Simulation summary

r2SCAN meta-GGA run on ReV₂ (space group I4/mmm, #139) finished: interband ε2 (0.5 eV) = 31, interband ε2 (0.75 eV) = 37, interband ε2 (1 eV) = 52, interband ε2 (1.25 eV) = 39, interband ε2 (1.5 eV) = 31, interband ε2 (2 eV) = 26
r2SCAN meta-GGA run on In₅Au₂Y₄ (space group P2/m, #10) finished: interband ε2 (0.5 eV) = 67, interband ε2 (0.75 eV) = 46, interband ε2 (1 eV) = 35, interband ε2 (1.25 eV) = 24, interband ε2 (1.5 eV) = 18, interband ε2 (2 eV) = 17
r2SCAN+U run on Pu₂BrF₄ (space group R-3m, #166) finished: interband ε2 (3 eV) = 0.87, interband ε2 (5 eV) = 0.93
r2SCAN meta-GGA run on AuPtSb₄ (space group P2₁/c, #14) finished: interband ε2 (3 eV) = 22, interband ε2 (5 eV) = 6.7
r2SCAN+rVV10 run on PdTeSe (space group P3m1, #156) finished: interband ε2 (3 eV) = 7.2, interband ε2 (5 eV) = 2.4
r2SCAN meta-GGA run on Pt₃Mg₂Ba (space group P6/mmm, #191) finished: interband ε2 (3 eV) = 8.6, interband ε2 (5 eV) = 5.2
r2SCAN meta-GGA run on Ga₅Rh₆ (space group Immm, #71) finished: interband ε2 (3 eV) = 13, interband ε2 (5 eV) = 6.0
r2SCAN meta-GGA run on AlPtPdLa (space group P-6m2, #187) finished: interband ε2 (3 eV) = 13, interband ε2 (5 eV) = 6.7
r2SCAN meta-GGA run on Ir₂NiFe (space group I4/mmm, #139) finished: interband ε2 (0.5 eV) = 151, interband ε2 (0.75 eV) = 110, interband ε2 (1 eV) = 93, interband ε2 (1.25 eV) = 64, interband ε2 (1.5 eV) = 51, interband ε2 (2 eV) = 39
r2SCAN meta-GGA run on PtPdCa₂Ge₄ (space group Amm2, #38) finished: interband ε2 (3 eV) = 14, interband ε2 (5 eV) = 9.4
r2SCAN meta-GGA run on Ru₃Sc₃SiSb₂ (space group P-62m, #189) finished: interband ε2 (3 eV) = 21, interband ε2 (5 eV) = 6.7
r2SCAN meta-GGA run on Co₄VHf (space group F-43m, #216) finished: interband ε2 (0.5 eV) = 91, interband ε2 (0.75 eV) = 73, interband ε2 (1 eV) = 61, interband ε2 (1.25 eV) = 55, interband ε2 (1.5 eV) = 33, interband ε2 (2 eV) = 25